DFT results

Within r2SCAN+rVV10, a surface Ru atom (bonded to H and 9 Ru; level with the adsorbate-free surface's top heavy atom) beside reacted GaEt3 (split into C2H5Ga (on Ru) and 2 × C2H5 (on Ru)) on bare Ru(0001) slab (coverage 0.99 per nm²) (remark: other products may be lower) is found to have a r(Ru-H) of 2.05 Å, a d_min(Ru–Ru) of 2.56 Å and a longest Ru–Ru bond length of 2.74 Å.